{"formula": "Mg substituting for Al at the coincidence interface of Al-terminated θ-CuAl2(001) with TiN(001)", "case": "one solute atom per 0.72 nm², matched at 1:4 surface cells, rotated by 0°, TiN strained by 0.3% and 0.3%", "xc": "DFT (r2SCAN)", "remark": "this method missed its lab check; an idealized interface, with no sites tried inside the TiN", "Rice-Wang strengthening energy per solute atom (positive = strengthening, negative = embrittling), solute remaining on the CuAl2 surface [eV]": -0.32, "change in ideal work of separation per unit area on solute segregation, solute remaining on the CuAl2 surface [J m-2]": -0.07}
{"formula": "Ge substituting for Al at the Σ3 (111)[1-10] symmetric tilt grain boundary in RuAl with the CsCl structure", "case": "solute concentration at the boundary of 1 atom/0.62 nm²", "xc": "RPBE", "remark": "not checked against measurements; the fracture surfaces are metastable", "Rice-Wang strengthening energy per solute atom (positive = strengthening, negative = embrittling), solute left at its as-cleaved site [eV]": -0.61}